Calculated properties

bare Si0.5Ge0.5(100), with buckled dimers (p(2×2)), surface Ge atom (bonded to H and 3 Si; 0.4 Å below the adsorbate-free surface's top heavy atom) beside reacted HCl (split into Cl (on Si) and H (on Ge)), coverage 0.82 per nm² | r2SCAN+rVV10 (remark: one random arrangement of the alloy; other products may be lower) | interatomic distance between bonded Ge and H atoms: 1.53 Å | shortest Ge-Si bond distance: 2.41 Å | largest bonded Ge–Si distance: 2.45 Å